CoAuIn (P3m1) / HSEsol / density of states within about 0.2 eV of the Fermi level 0.252 states/eV per atom / spin polarisation near the Fermi level -21.40 % / largest spin moment on one atom 1.946 μB
SrLaSi4 (I-4m2, tetragonal) / r2SCAN / density of states within about 0.4 eV of the Fermi level 0.302 states/eV per atom
MgPt2Al (I4/mmm, tetragonal) / PBEsol / density of states within about 0.2 eV of the Fermi level 0.239 states/eV per atom / mean Fermi velocity 9.902 10⁵ m/s / shear modulus (Hill average) 67.97 GPa / Young's modulus (Hill average) 180.3 GPa / elastic constant C11 235.7 GPa / elastic constant C12 140.2 GPa
TaPd (P4/nmm) / rMS-RPBEl / density of states within about 0.4 eV of the Fermi level 0.574 states/eV per atom
Ge7SiC4 (P3m1, trigonal), V_C^{×} (site 1 of 4), 36-atom cell, from the pure elements / HSE06 (remark: doubtful: it includes the strain energy of another functional's geometry) / formation energy -3.22 eV
BeZnTe2 (Pmn21, orthorhombic) / PBEsol / formation energy -0.36 eV/atom
BaLa2O2(100) surface (I4/mmm, tetragonal), 8.3 Å film / r2SCAN / mean distance to the nearest neighbour 2.617 Å / distance between the film's outermost nuclei 7.294 Å / shortest distance between two atoms 2.281 Å
wurtzite-stannite MgCu2SiS4, Pb_Cu, 1 in 8 / HSE06 (remark: doubtful: it includes the strain energy of another functional's geometry) / substitution energy 2.87 eV